DFT results

| crystal | system | functional | remark | result |
|---|---|---|---|---|
| gaseous [CuCl]2 | name: copper monochloride dimer | PBE0-D3(BJ)//ωB97X-D3(BJ) | - | vertical ionization energy 8.99 eV |
| gaseous TiF4(py) | name: tetrafluoro(pyridine)titanium | r²SCAN-D4//ωB97X-D3(BJ) | not checked against measurements | vertical ionization energy 10.40 eV; adiabatic ionization energy (the cation is in loosely held pieces) 9.48 eV; vertical electron affinity 0.82 eV; adiabatic electron affinity (the anion is in loosely held pieces) 0.70 eV; anion vertical detachment energy (the anion is in loosely held pieces) 2.46 eV |
| gaseous SiF2(OiPr) | name: difluoro(isopropoxo)silicon | B2GP-PLYP-D3(BJ)//ωB97X-D3(BJ) | not checked against measurements | vertical ionization energy 9.16 eV; adiabatic ionization energy 7.52 eV; vertical electron affinity 1.07 eV; adiabatic electron affinity 1.95 eV; anion vertical detachment energy 2.89 eV |
| gaseous Nb(NEt2) | name: (diethylamido)niobium | ωB97M-V//ωB97X-D3(BJ) | not checked against measurements | vertical ionization energy 5.92 eV; adiabatic ionization energy (the cation is rearranged) 5.56 eV; vertical electron affinity 0.50 eV; adiabatic electron affinity 0.60 eV; anion vertical detachment energy 0.61 eV |
| gaseous W(C2Me2)(CO)4 | name: (2-butyne)tetracarbonyltungsten | r²SCAN-D4//ωB97X-D3(BJ) | not checked against measurements | vertical ionization energy 7.61 eV; adiabatic ionization energy 7.50 eV; vertical electron affinity 0.66 eV; adiabatic electron affinity 1.13 eV; anion vertical detachment energy 2.05 eV |
| gaseous SrF | name: strontium monofluoride | ωB97M-V//ωB97X-D3(BJ) | not checked against measurements | vertical ionization energy 5.37 eV; adiabatic ionization energy 5.30 eV; vertical electron affinity 0.92 eV; adiabatic electron affinity 0.93 eV; anion vertical detachment energy 0.97 eV |
| gaseous C2F5I | name: pentafluoroiodoethane | PBE0-D3(BJ)//ωB97X-D3(BJ) | - | vertical ionization energy 10.37 eV; adiabatic ionization energy 10.07 eV |
| gaseous Cr(CO)4 | name: tetracarbonylchromium | B2GP-PLYP-D3(BJ)//ωB97X-D3(BJ) | - | vertical ionization energy 8.83 eV |